Computed values

a-Al2O3 functionalized with OH at 7.2 groups/nm², surface Al atom (bonded to 4 O; 3.1 Å below the adsorbate-free surface's top heavy atom) beside reacted Mo(NMe2)4 (turned into C8H25MoN4 (with H from the slab, on O)), 0.90 nm⁻² coverage / r²SCAN ΔSCF on r²SCAN+rVV10 geometries (remark: its lab check passed, but had no case like this; one small patch, and a learned potential made the glass; the surface is metastable, as it has a lower form; other products may be lower) / ΔBE(Al 2p3/2) vs. the substrate peak 0.25 eV / ΔBE_initial(Al 2p3/2) vs. substrate peak 0.16 eV / final-state contribution to the Al 2p3/2 core-level shift relative to the substrate peak 0.09 eV
clean AlN(10-10) slab, surface Al atom (bonded to 3 N, and to O of the adsorbate; 0.1 Å above the adsorbate-free surface's top heavy atom) beside intact adsorbed acetylacetone (enol), 1.08 nm⁻² coverage / r²SCAN ΔSCF on r²SCAN+rVV10 geometries (remark: its lab check passed, but had no case like this; at best metastable, as a reacted form is lower) / ΔBE(Al 2p3/2) vs. the substrate peak 0.91 eV / ΔBE_initial(Al 2p3/2) vs. substrate peak 0.65 eV / final-state contribution to the Al 2p3/2 core-level shift relative to the substrate peak 0.26 eV
clean NiAl(110) slab, surface Al atom (bonded to 6 Ni and 4 Al, and to C of the adsorbate; 0.1 Å below the adsorbate-free surface's top heavy atom; one of 2 alike) beside intact adsorbed C2H2, 1.08 nm⁻² coverage / PBEsol ΔSCF on r²SCAN+rVV10 geometries (remark: its lab check passed, but had no case like this) / ΔBE(Al 2p3/2) vs. the substrate peak -0.07 eV
clean RuAl(110) slab, surface Al atom (bonded to 6 Ru and 4 Al, and to Cl of the adsorbate; 0.1 Å below the adsorbate-free surface's top heavy atom; one of 3 alike) beside reacted Si2Cl6 (split into Cl3Si2 (on Ru) and 3 × Cl (on Al and Ru)), 1.00 nm⁻² coverage / PBEsol ΔSCF on r²SCAN+rVV10 geometries (remark: its lab check passed, but had no case like this; other products may be lower) / ΔBE(Al 2p3/2) vs. the substrate peak 0.60 eV